Simulation summary

Calculations on B for Si in plane 5 (site 1, with 4 Si as neighbours) at a contact of amorphous Ti0.50Si0.50 on Si, sample 14 with a tunnelling model on r²SCAN (VASP, relaxed) yield a log10 of the contact resistivity in Ω cm² of -9.39.
Calculations on P_Si at the a-Ti0.50(Si,Ge)0.50/Si0.5Ge0.5 contact (sample 16, plane 1, site 2, neighbors: 2 Ti, 2 Ge, 1 Si) with a tunnelling model on r²SCAN (VASP, relaxed) yield a log10 of the contact resistivity in Ω cm² of -8.90.
With a tunnelling model on r²SCAN (VASP, relaxed), we obtain for the phosphorus interstitial at site 1 (3 Ti and 3 Si neighbours) in an amorphous Ti0.50Si0.50 contact layer on silicon (sample 23) a log10 of the contact resistivity in Ω cm² of -9.17.
With a tunnelling model on HSE06 + SOC, we obtain for the As-on-Si substitution with 6 Ti and 2 Si neighbours in the film of the a-Ti0.50Si0.50-on-Si contact (site 13, sample 6) a log10 of the contact resistivity in Ω cm² of -9.19.
Calculations on sample 16 of silicon contacted by amorphous Ti0.50Si0.50 with the Si atom at site 4 of plane 2 (adjacent to 3 Ti and 3 Si) replaced by Sn with a tunnelling model on r²SCAN (VASP, relaxed) yield a log10 of the contact resistivity in Ω cm² of -9.11.
With a tunnelling model on r²SCAN (VASP, relaxed), we obtain for substitutional Sb on Ge site 5 of plane 4, with 3 Ge and 1 Si nearest neighbors, in wide sample 6 of an amorphous Ti0.50(Si,Ge)0.50 contact to Si0.5Ge0.5 a log10 of the contact resistivity in Ω cm² of -9.27.
With a tunnelling model on r²SCAN (VASP, relaxed, force limit: 0.01), we obtain for Se for Si in plane 5 (site 1, with 2 Ge and 2 Si as neighbours) at a contact of amorphous Ti0.50(Si,Ge)0.50 on Si0.5Ge0.5, sample 2 a log10 of the contact resistivity in Ω cm² of -9.50.
Calculations on Ga substituting for Si in plane 3 (site 1, 4 Si neighbors) at the a-Ti0.50Si0.50/Si interface, sample 1 with a tunnelling model on r²SCAN (VASP, relaxed, k points: 4) yield a log10 of the contact resistivity in Ω cm² of -8.88.
With a tunnelling model on HSE06 + SOC, we obtain for Sb for Si in the film (site 1, with 2 Mo and 2 Si as neighbours) at a contact of amorphous Mo0.33Si0.67 on Si, sample 3 a log10 of the contact resistivity in Ω cm² of -8.60.
With a tunnelling model on HSE06 + SOC, we obtain for Sb substituting for Si in plane 1 (site 1, 4 Si neighbors) at the a-Ni0.50Si0.50/Si interface, sample 3 a log10 of the contact resistivity in Ω cm² of -8.97.
Calculations on sample 10 of silicon contacted by amorphous Ti0.50Si0.50 with the Si atom at site 3 of plane 1 (adjacent to 2 Ti and 3 Si) replaced by In with a tunnelling model on r²SCAN (VASP, relaxed) yield a log10 of the contact resistivity in Ω cm² of -8.72.
Calculations on Sn for Ge in the film (site 4, with 2 Ti, 3 Ge and 1 Si as neighbours) at a contact of amorphous Ti0.33(Si,Ge)0.67 on Si0.5Ge0.5, sample 4 with a tunnelling model on HSE06 + SOC yield a log10 of the contact resistivity in Ω cm² of -8.97.
With a tunnelling model on r²SCAN (VASP, relaxed), we obtain for Sb for Si in plane 5 (site 3, with 4 Si as neighbours) at a contact of amorphous Ti0.50Si0.50 on Si, wide sample 3 a log10 of the contact resistivity in Ω cm² of -9.49.
Calculations on the C-doped a-Ti0.50(Si,Ge)0.50 contact on Si0.5Ge0.5 (sample 17, dopant on Ge site 1 in the film, coordination 3 Ge + 1 Si) with a tunnelling model on HSE06 + SOC yield a log10 of the contact resistivity in Ω cm² of -8.99.
Calculations on As for Si in plane 2 (site 4, with 4 Si as neighbours) at a contact of amorphous Mo0.33Si0.67 on Si, sample 2 with a tunnelling model on HSE06 + SOC yield a log10 of the contact resistivity in Ω cm² of -9.01.
Calculations on the antimony interstitial at site 2 (4 Zr and 5 Si neighbours) in an amorphous Zr0.50Si0.50 contact layer on silicon (sample 2) with a tunnelling model on r²SCAN (VASP, unrelaxed) yield a log10 of the contact resistivity in Ω cm² of -9.16.
Calculations on As substituting for Si in plane 2 (site 3, 4 Si neighbors) at the a-Ni0.50Si0.50/Si interface, sample 4 with a tunnelling model on HSE06 + SOC yield a log10 of the contact resistivity in Ω cm² of -9.11.
With a tunnelling model on r²SCAN (our DFT code, unrelaxed), we obtain for As for Si in plane 1 (site 1, with 2 Ge and 2 Si as neighbours) at a contact of amorphous Ti0.50(Si,Ge)0.50 on Si0.5Ge0.5, sample 12 a log10 of the contact resistivity in Ω cm² of -9.31.
With a tunnelling model on r²SCAN (VASP, unrelaxed), we obtain for S for Si in the film (site 2, with 3 Ti and 3 Si as neighbours) at a contact of amorphous Ti0.50Si0.50 on Si, wide sample 1 a log10 of the contact resistivity in Ω cm² of -9.37.
Calculations on sample 1 of germanium contacted by amorphous Ti0.50Ge0.50 with the Ge atom at site 3 of plane 2 (adjacent to 1 Ti and 4 Ge) replaced by Se with a tunnelling model on HSE06 + SOC yield a log10 of the contact resistivity in Ω cm² of -9.40.
With a tunnelling model on HSE06 + SOC, we obtain for sample 1 of the contact of amorphous Ti0.50(Si,Ge)0.50 on Si0.5Ge0.5 with Ge replaced by Ga at plane 4, site 4 (2 Ge and 2 Si neighbours) a log10 of the contact resistivity in Ω cm² of -9.31.
With a tunnelling model on r²SCAN (VASP, relaxed, force limit: 0.01), we obtain for Al for Si in plane 2 (site 3, with 1 Ti and 4 Si as neighbours) at a contact of amorphous Ti0.62Si0.38 on Si, sample 1 a log10 of the contact resistivity in Ω cm² of -9.12.
Calculations on P substituting for Si in plane 4 (site 1, 4 Si neighbors) at the a-Co0.50Si0.50/Si interface, sample 2 with a tunnelling model on r²SCAN (VASP, relaxed) yield a log10 of the contact resistivity in Ω cm² of -9.46.
Calculations on Se substituting for Si in plane 2 (site 1, 4 Si neighbors) at the a-Ti0.50Si0.50/Si interface, sample 19 with a tunnelling model on HSE06 + SOC yield a log10 of the contact resistivity in Ω cm² of -9.27.
Calculations on In for Si in plane 2 (site 1, with 1 Ge and 3 Si as neighbours) at a contact of amorphous Ti0.33(Si,Ge)0.67 on Si0.5Ge0.5, sample 4 with a tunnelling model on r²SCAN (VASP, relaxed) yield a log10 of the contact resistivity in Ω cm² of -9.12.
With a tunnelling model on HSE06 + SOC, we obtain for sample 2 of silicon contacted by amorphous Co0.50Si0.50 with the Si atom at site 3 of plane 1 (adjacent to 4 Co and 2 Si) replaced by Sb a log10 of the contact resistivity in Ω cm² of -8.87.
With a tunnelling model on HSE06 + SOC (our DFT code), we obtain for Sb substituting for Si in plane 4 (site 1, 4 Si neighbors) at the a-Pt0.50Si0.50/Si interface, sample 1 a log10 of the contact resistivity in Ω cm² of -9.38.
Calculations on S for Ge in the film (site 7, with 4 Ti and 1 Ge as neighbours) at a contact of amorphous Ti0.50Ge0.50 on Ge, sample 2 with a tunnelling model on HSE06 + SOC yield a log10 of the contact resistivity in Ω cm² of -9.11.
With a tunnelling model on HSE06 + SOC, we obtain for Sn substituting for Si in plane 4 (site 1, 4 Si neighbors) at the a-Zr0.50Si0.50/Si interface, sample 2 a log10 of the contact resistivity in Ω cm² of -9.01.
Calculations on Ga for Si in plane 2 (site 3, with 4 Si as neighbours) at a contact of amorphous Zr0.50Si0.50 on Si, sample 1 with a tunnelling model on HSE06 + SOC yield a log10 of the contact resistivity in Ω cm² of -9.01.
Calculations on B_Si at the a-Ti0.50(Si,Ge)0.50/Si0.5Ge0.5 interface (sample 3, plane 2, site 1, coordinated by 4 Si) with a tunnelling model on r²SCAN (VASP, relaxed) yield a log10 of the contact resistivity in Ω cm² of -9.15.
With a tunnelling model on r²SCAN (our DFT code, on VASP's structure), we obtain for the Al-for-Ge substitution at site 4 in plane 2 of the a-Ti0.33(Si,Ge)0.67-on-Si0.5Ge0.5 contact (coordination 1 Ti + 3 Ge + 1 Si, sample 4) a log10 of the contact resistivity in Ω cm² of -9.17.